Calculated properties

compound & space group & method & result \\
\hline
Ba2Sr2Sb2S & I4/mmm & r²SCAN & E$_g$ (r2SCAN, no SOC) 0.93 eV \\
Tl$_3$SBr & C2/m, no. 12 & r2SCAN+rVV10 & ⟨V$_{Bader}$⟩(Tl) 30.6 Å³; ⟨V$_{Bader}$⟩(S) 27.9 Å³; ⟨V$_{Bader}$⟩(Br) 36.8 Å³ \\
La$_4$SbAs$_2$Se & P2/m, no. 10 & r2SCAN+rVV10 & Fermi-level DOS including spin-orbit effects 0.28 per eV per atom \\
Sr$_2$La$_2$Cr$_3$MoO$_{12}$ & C2/m, no. 12 & r2SCAN+U & DOS effective mass m$_d$* of the conduction band 3.3 m₀; electron effective density of states (Nc) at room temperature 1.5e+20 cm⁻³; ΔE to next CB (same spin) 0.05 eV; energy offset to the CBM of the other spin channel 0.70 eV; hole eff. mass 3.4 m₀; valence-band density-of-states effective mass 5.7 m₀ \\